Calculated properties

Calculations on an O atom (bonded to 2 In and 1 Ga; 2.80 Å from the defect) at an O vacancy (charge +2; the missing O was bonded to 2 In and 2 Ga; nearest metals Ga at 1.7 Å, Ga at 2.2 Å, In at 2.5 Å, In at 2.9 Å and Ga at 3.1 Å) in amorphous In-Ga oxide (In:Ga = 1:5) with LAK on r²SCAN geometries (remark: such values missed their lab check; a learned potential made the glass; includes a lasting rearrangement of the glass) yield a ¹⁷O C_Q of 4.18 MHz.
With HSE06 on r²SCAN geometries, we obtain for an O atom (bonded to 3 Ga and 1 Zn; 3.46 Å from the defect) at interstitial H (charge -1; as a hydroxyl; nearest metals Ga at 2.4 Å, In at 2.4 Å, Ga at 2.5 Å, Zn at 2.6 Å and Ga at 2.7 Å) in a-InGaZnO (In:Ga:Zn = 1:4:1) (remark: such values missed their lab check; a learned potential made the glass; metals trap two of the electrons, and in HSE06 such forms are almost never as stable as charge +1) a ¹⁷O C_Q of -3.62 MHz.
With r2SCAN, we obtain for an O atom (bonded to 3 Ga and 1 Zn; to 3 Ga without the defect; 2.80 Å from the defect) at an O vacancy (charge +2; the missing O was bonded to 2 Ga and 1 Zn; nearest metals Ga at 1.9 Å, Ga at 2.0 Å, Zn at 2.0 Å, Zn at 3.2 Å and Ga at 3.3 Å) in amorphous Ga-Zn oxide (Ga:Zn = 2:1) (remark: such values missed their lab check; a learned potential made the glass; includes a lasting rearrangement of the glass; the sign means little, as η is near 1) a ¹⁷O C_Q of -2.73 MHz and a quadrupole asymmetry parameter η of 0.99.
Calculations on an O atom (bonded to 3 In and 1 Zn; 2.96 Å from the defect) at an O vacancy holding one H (charge -1; as H on metal; the missing O was bonded to 3 In; nearest metals In at 1.7 Å, In at 1.9 Å, In at 2.3 Å, Zn at 3.0 Å and In at 3.8 Å) in a-InZnO (In:Zn = 5:1) with r2SCAN (remark: such values missed their lab check; a learned potential made the glass; it may ionize in a larger cell; metals trap two of the electrons, and in HSE06 such forms are almost never as stable as charge +1) yield a ¹⁷O C_Q of 1.70 MHz and a quadrupole asymmetry parameter η of 0.69.
With r2SCAN, we obtain for an O atom (bonded to 2 In, 1 Ga and 1 Zn; 2.74 Å from the defect) at an O vacancy (charge +2; the missing O was bonded to 2 In and 2 Ga; nearest metals In at 2.2 Å, Ga at 2.3 Å, Ga at 2.4 Å, In at 2.7 Å and Ga at 3.3 Å) in glassy InGaZnO4 (remark: such values missed their lab check; a learned potential made the glass) a ¹⁷O C_Q of 1.28 MHz and a quadrupole asymmetry parameter η of 0.69.
Calculations on an O atom (of a hydroxyl; neighbours In at 2.13 Å (which has 6 O), In at 2.29 Å (6 O), In at 2.31 Å (5 O); H at 0.989 Å; 0.99 Å from the defect) at interstitial H (charge +1; as a hydroxyl; nearest metals In at 2.3 Å, In at 2.6 Å, In at 2.7 Å, In at 2.7 Å and Ga at 3.0 Å) in a-InGaO (In:Ga = 2:1) with r2SCAN (remark: such values missed their lab check; a learned potential made the glass; the sign means little, as η is near 1) yield a ¹⁷O C_Q of -4.18 MHz and a quadrupole asymmetry parameter η of 0.96.
With r2SCAN, we obtain for an O atom (bonded to 2 In and 1 Ga; 2.57 Å from the defect) at interstitial H (charge +1; as a hydroxyl; nearest metals Ga at 2.3 Å, Ga at 2.7 Å, In at 2.7 Å, Ga at 2.8 Å and Ga at 2.9 Å) in a-InGaO (In:Ga = 1:2) (remark: such values missed their lab check; a learned potential made the glass; includes a lasting rearrangement of the glass) a ¹⁷O C_Q of 5.30 MHz and a quadrupole asymmetry parameter η of 0.51.
Calculations on an O atom (bonded to 1 In, 1 Ga and 1 Zn; 3.42 Å from the defect) at an O vacancy with one H 3.8 Å away (charge -1; as H on metal; the missing O was bonded to 3 Ga; the metals nearest to the vacant site are Ga at 1.4 Å, In at 2.1 Å, Zn at 2.4 Å, Ga at 3.3 Å and Ga at 3.4 Å) in amorphous In-Ga-Zn oxide (In:Ga:Zn = 1:3:2) with r2SCAN (remark: such values missed their lab check; a learned potential made the glass; metals trap two of the electrons, and in HSE06 such forms are almost never as stable as charge +1) yield a ¹⁷O C_Q of 4.15 MHz and a quadrupole asymmetry parameter η of 0.25.